1. CuFeHf2 (P4/mmm), (110) surface, 8.8 Å thin film: r²SCAN (remark: doubtful) workfunction 4.13 eV
2. Ra2GeO4 (I4/mmm), (100) surface, 10.1 Å thin film: HISS (remark: doubtful: it includes the strain energy of another functional's geometry) E_surf 0.93 J m⁻²
3. Ti5HfN6 (P4/mmm), Hf_Ti (q = 0) (site 2 of 3), relative to the pure elements, supercell of 48 atoms: PBEsol E_form 0.28 eV
4. SnAsTe3 (P-1): HSE06 electronic DOS in a window of about ±0.4 eV centered on the Fermi energy 0.296 states/eV per atom
5. FeSbSe (P21/c), (010) surface, 12.1 Å thin film: r2SCAN+rVV10 ionization energy 4.83 eV
6. ordered GaP0.6As0.4 (Imm2), (100) surface, 5.9 Å thin film: r²SCAN CBM depth below vacuum 4.87 eV
7. VZr4N4 (I4/m), (101) surface, 7.6 Å thin film: r²SCAN workfunction 3.23 eV
8. Nb5Te (C2/m), Se_Te, 1 out of 4: optB88-vdW electronic DOS in a window of about ±0.4 eV centered on the Fermi energy 0.819 states/eV per atom
9. ZnNi4 (R-3m): PBEsol computed E_g 0.00 eV
10. In (indium) (P4132), (001) surface, 6.0 Å thin film: PBEsol (remark: doubtful) electronic DOS in a window of about ±0.2 eV centered on the Fermi energy 0.442 states/eV per atom
11. W2S2SeTe (Cm), sheet, 2 layers: rev-vdW-DF2 (remark: doubtful) ionization energy 5.99 eV
12. Sc3MnRu2 (P4/mmm): PBEsol electronic DOS in a window of about ±0.4 eV centered on the Fermi energy 0.786 states/eV per atom, near-E_F spin polarization -38.02 %, maximum local spin moment 3.025 μB